Q: What does DFT-HSE06 give for Ga4Cu3InO8 (space group Pmm2)?
A: The theoretical gap between the highest occupied and lowest unoccupied levels is 0.000 eV.

Task: estimate the PBE0 result for wurtzstannite SnZnCu2S4.
Answer: theoretical gap between the highest occupied and lowest unoccupied levels 1.904 eV

Q: What does DFT (LDA) give for Al substituting for Ge (site 6 of 6) in Ge11C (space group C2) (1 in 22)?
A: The theoretical gap between the highest occupied and lowest unoccupied levels is 0.000 eV.

Task: estimate the DFT-PBEsol result for Sn on the Al site (site 3 of 4) in Al4GaInSb6 (space group P1) (1 in every 8 substituted).
Answer: theoretical gap between the highest occupied and lowest unoccupied levels 0.000 eV

Q: What does rev-vdW-DF2 give for a neutral Te vacancy (site 3 of 9) in BiIn3Sb2Te9 (space group P1) (30-atom cell)?
A: The theoretical gap between the highest occupied and lowest unoccupied levels is 0.000 eV.

Task: estimate the DFT-HSE06 result for Pb substituting for Al (site 3 of 5) in InAl5Sb6 (space group Pm) (1 in 10).
Answer: theoretical gap between the highest occupied and lowest unoccupied levels 0.000 eV

Task: estimate the DFT-PBEsol result for C on the N site (site 3 of 7) in Sc4Y3N7 (space group Imm2) (1 in every 14 substituted).
Answer: theoretical gap between the highest occupied and lowest unoccupied levels 0.000 eV

Task: estimate the mTASK result for Si on the N site (site 4 of 5) in ordered Sc0.75Ga0.25N (space group Pmmm) (doped with 12.5% silicon).
Answer: theoretical gap between the highest occupied and lowest unoccupied levels 0.000 eV

Q: What does DD-r²SCANH give for Cu substituting for Si (site 1 of 2) in SiO2 (space group Ibam) (1 in 12)?
A: The theoretical gap between the highest occupied and lowest unoccupied levels is 3.985 eV, the cell spin magnetic moment is 3 μB and the largest single-site spin moment (m_max) is 1.166 μB.

Q: What does evGW0@r²SCAN give for Co on the Si site in eulytine (Bi4Si3O12) (1 in every 6 substituted)?
A: The theoretical gap between the highest occupied and lowest unoccupied levels is 3.630 eV.

Q: What does DFT-HSE06 give for the neutral In self-interstitial in Al3In4PAs6 (space group R3m) (cell size N_atoms = 42)?
A: The theoretical gap between the highest occupied and lowest unoccupied levels is 0.000 eV.

Task: estimate the DFT-HSE06 result for a neutral Mg vacancy (site 3 of 3) in Ni3Mg5O8 (space group R-3m) (cell size N_atoms = 32).
Answer: theoretical gap between the highest occupied and lowest unoccupied levels 1.694 eV, cell spin magnetic moment 10 μB and largest single-site spin moment (m_max) 1.701 μB